ordered Cd0.5Hg0.5Te [P4/mmm, no. 123], uniaxial [001] strain of +1.5%, laterally clamped by DFT (LDA) -> near-Fermi-level density of states (DOS, window half-width ≈ 0.2 eV) 0.484 states/eV per atom, strain energy E_s 2.085 meV per atom, uniaxial normal stress (compression negative) 1.636 GPa
Ti2BiAlO6 [P4/mmm], at 2.5 GPa by DFT-PBEsol -> near-Fermi-level density of states (DOS, window half-width ≈ 0.2 eV) 0.118 states/eV per atom